## amorphous InGaZnO4 of low density (5.53 g/cm³), O atom (bonded to 2 In and 2 Zn; 3.59 Å from the defect) at interstitial H (charge +1; as a hydroxyl; nearest metals In at 2.7 Å, In at 2.8 Å, In at 3.0 Å, Ga at 3.2 Å and Ga at 3.3 Å)
LAK on r²SCAN geometries results
remark: such values missed their lab check; a learned potential made the glass; includes a lasting rearrangement of the glass
¹⁷O C_Q: -1.66 MHz

## monoclinic HfO<sub>2</sub>(-111), initially bare, with O replaced by 2 Cl at 5.3 per nm², recoil ejection of HfCl2 from the surface, kick along the outward normal to the group HfCl2 as a whole with ligands that it shared with its neighbours, which has 4 Hf-O and 2 Cl-Hf bonds to the surface and whose Hf lies 5.73 Å below the highest atom, 1.31 nm² cell at 0 K, one trajectory after a recoil of 19.99 eV, the departing fragment being the kicked atoms with any ligands that hung on them, less any that have broken away
r²SCAN molecular dynamics results
remark: may be off, as the trajectory didn't conserve energy well
departing fragment's kinetic energy normal to the surface at 131.86 fs: 3.90 eV
departing fragment's kinetic energy normal to the surface at 165.13 fs: 2.68 eV
departing fragment's kinetic energy normal to the surface at 204.48 fs: 2.19 eV
departing fragment's kinetic energy normal to the surface at 243.48 fs: 2.21 eV
departing fragment's kinetic energy normal to the surface at 282.48 fs: 2.33 eV
departing fragment's kinetic energy normal to the surface at 321.48 fs: 2.14 eV